DFT results

When AuCuGe (space group Pmm2, no. 25) is calculated with DFT-r2SCAN, the ρ$_{calc}$ is 10.58 g/cm^3, the energy above the lowest-energy combination of other phases is 86 meV/atom, the crystal binding energy relative to isolated atoms is 3.68 eV atom⁻¹ and the density of states at the Fermi level is 0.27 per eV per atom. When Ba7ScHf6O20(OH) (space group P1) is calculated with DFT-r2SCAN, the ρ$_{calc}$ is 7.81 g/cm^3, the energy above the lowest-energy combination of other phases is 12 meV/atom and the crystal binding energy relative to isolated atoms is 6.81 eV atom⁻¹. We ran DFT-r2SCAN on AlZnAgO$_3$ (space group Cm, no. 8) and found that its ρ$_{calc}$ is 5.98 g/cm^3, its energy above the lowest-energy combination of other phases is 54 meV/atom and its crystal binding energy relative to isolated atoms is 4.69 eV atom⁻¹. When TaSrSO$_7$ (space group P-1, no. 2) is calculated with DFT-r2SCAN, the ρ$_{calc}$ is 5.07 g/cm^3, the energy above the lowest-energy combination of other phases is 48 meV/atom and the crystal binding energy relative to isolated atoms is 5.75 eV atom⁻¹. We ran r2SCAN+rVV10 on Ni3GeS5 (space group P63mc) and found that its ρ$_{calc}$ is 4.52 g/cm^3, its energy above the lowest-energy combination of other phases is 78 meV/atom, its crystal binding energy relative to isolated atoms is 4.20 eV atom⁻¹ and its density of states at the Fermi level is 0.16 per eV per atom. When Pd$_5$Co$_3$O$_8$ (space group R-3m, no. 166) is calculated with DFT-r2SCAN, the ρ$_{calc}$ is 8.05 g/cm^3, the energy above the lowest-energy combination of other phases is 77 meV/atom, the crystal binding energy relative to isolated atoms is 4.44 eV atom⁻¹ and the density of states at the Fermi level is 0.47 per eV per atom. We ran DFT-r2SCAN on RuZnAg$_2$O$_4$ (space group C2/m, no. 12) and found that its ρ$_{calc}$ is 7.29 g/cm^3, its energy above the lowest-energy combination of other phases is 14 meV/atom and its crystal binding energy relative to isolated atoms is 4.01 eV atom⁻¹. When In$_2$Ge (space group P2$_1$/m, no. 11) is calculated with DFT-r2SCAN, the ρ$_{calc}$ is 6.51 g/cm^3, the crystal binding energy relative to isolated atoms is 2.87 eV atom⁻¹ and the density of states at the Fermi level is 0.30 per eV per atom.